With ωB97M-V/SMD//B3LYP-D4, we obtain for the aqueous oxidation of the Ge-Si bond of Ge(OH)2F-SiH3 (a cluster model of SiGe) by peracetic acid (3 further explicit waters, etchant at 1 mol/L, multistep oxidation) (remark: this method missed its lab check; in ωB97M-V/SMD it lies below a neighboring minimum, so is no barrier from that side) a free energy of TS1 (Ge–O formation with H transfer) relative to the isolated reactants at 25 °C of 36.4 kJ/mol. With HSE06 on r2SCAN+rVV10 geometries, we obtain for wurtzite GaN ((0001) film at 0% biaxial strain, uniform polarization reversal through the layered hexagonal structure) a theoretical bandgap energy (at the transition state) of 3.31 eV. Calculations on wurtzite AlN with Zn on 8.33% of the cation sites and Hf on 8.33% of the cation sites ((0001) film at +1% biaxial strain, one quasi-random Al40Zn4Hf4N48 cell) with LDA (remark: not checked against measurements) yield a static dielectric constant perpendicular to c at fixed strain of 9.04 and a κ33 (static, fixed strain) of 12.19. With r2SCAN+rVV10, we obtain for AlMe3 adsorbed on Mo(110), with half a layer of O in threefold hollows (2×1) (coverage 0.89 per nm², reacted: split into AlC2H6 (on O) and CH3 (on Mo), 1 Al-C bond opened) (remark: not checked against measurements; counts from the monomer, though the vapour can be largely dimers; other products may be lower) an adsorption energy of the reacted state relative to the gas-phase molecule (negative if exothermic) of -2.70 eV. Calculations on an isolated pair of neutral N and Sb atoms (lowest electronic state found, head-on collision, by centre-of-mass energy) with scalar-relativistic ωB97M-V (remark: not checked against measurements) yield a distance of closest approach at 1 eV of 1.472 Å, a distance of closest approach at 3 eV of 1.422 Å, a distance of closest approach at 10 eV of 1.309 Å, a distance of closest approach at 30 eV of 1.144 Å, a distance of closest approach at 100 eV of 0.897 Å and a distance of closest approach at 300 eV of 0.665 Å. With PBE0-D3(BJ)//ωB97X-D3(BJ), we obtain for the gas-phase dissociative electron attachment e⁻ + B(OEt)3 → B(OEt)2⁻ + OEt (remark: not checked against measurements; a structure keeps a stray imaginary mode) a 0 K thermochemical threshold energy of 5.15 eV. Calculations on the reaction Sc(acac)2* + F* + Hacac(g) → Sc(acac)3* + HF(g) at a top Sc atom (originally bonded to 5 F) on ScF3(100) at its fivefold site (1.62 nm² cell) with ωB97M-V//r2SCAN+rVV10 (remark: not checked against measurements; a state may be metastable; crowded by its periodic images; includes a rearrangement of the surface) yield a reaction energy of ligand uptake of 1.62 eV. With a collision-limit estimate on PBE0-D3(BJ) with Lindemann falloff, we obtain for the gas-phase reaction ZrBr3 → ZrBr2 + Br (remark: not checked against measurements; a ground state's spin is unsure) a log10 of the upper-bound rate coefficient in s⁻¹ (300 °C, 100 Pa N2 buffer gas) of -25.8. Calculations on a Ge dangling bond (backed by three O) near the interface of nitrided GeO2 on Ge(001) (5.1 Å into the amorphous GeO2 from interface 1, total charge 0, reaction: Ge• + H2 → Ge-H + H) with HISS (remark: one path at one site in one model; the end was held apart, and is no minimum; not checked against measurements) yield a reaction energy of 0.82 eV. With r2SCAN, we obtain for an O atom (neighbours Ga at 1.83 Å (which has 4 O), Ga at 1.83 Å (4 O), Zn at 2.07 Å (4 O); 2.55 Å from the defect) at an O vacancy (charge +1; the missing O was bonded to 2 Ga and 2 Zn; nearest metals Ga at 2.2 Å, Ga at 2.3 Å, Zn at 2.4 Å, Zn at 2.6 Å and Ga at 3.5 Å) in a-Ga-Zn-O (cation ratio Ga:Zn = 2:1) (remark: not checked against measurements; a learned potential made the glass; this form is never the stable one in HSE06) an isotropic hyperfine interaction constant of the ¹⁷O nucleus of -37.4 MHz, a smallest-magnitude principal value of the ¹⁷O hyperfine tensor of -29.6 MHz, a ¹⁷O hyperfine principal value (intermediate in magnitude) of -29.8 MHz and a ¹⁷O HFC tensor principal value of greatest magnitude of -52.9 MHz. With r2SCAN-D4//ωB97X-D3(BJ), we obtain for the gas-phase dissociative electron attachment e⁻ + MnMe(CO) → Mn(CO) + CH3⁻ (remark: not checked against measurements; a structure keeps a stray imaginary mode; a ligand is only loosely held, with no true bond) a 0 K thermochemical threshold energy of 2.96 eV. With harmonic transition-state theory on RPBE//rev-vdW-DF2, we obtain for CH3C(CH3)NCHCH(ads) → CH3CCH3(ads) + CHCHN(ads) on NiSi2(111) with Si termination a log10 kf(200 °C) in s⁻¹ of 8.9, a log10 kf(300 °C) in s⁻¹ of 9.8, a log10 kf(400 °C) in s⁻¹ of 10.5 and a log10 of the site-normalized backward rate constant in s⁻¹ at unit coverages, 300 °C of 10.1.